{"compound": "TaNbInC", "space_group": "P-6m2", "method": "HSE06", "min. optical phonon freq. at Γ (imag. as negative) [cm⁻¹]": 62.23}
{"compound": "Ta-Cu compound Ta₄Cu", "space_group": "Fmmm, orthorhombic", "method": "HSE06", "min. optical phonon freq. at Γ (imag. as negative) [cm⁻¹]": 39.60}
{"compound": "ZnBe₄SSe₄", "space_group": "I4̄m2, tetragonal", "method": "r2SCAN", "min. optical phonon freq. at Γ (imag. as negative) [cm⁻¹]": 72.58}
{"compound": "ordered GaP₀.₅As₀.₂₅Sb₀.₂₅", "space_group": "P3m1, trigonal", "system": "-1% uniaxial strain along [1-100]", "method": "PBEsol", "min. optical phonon freq. at Γ (imag. as negative) [cm⁻¹]": 39.67}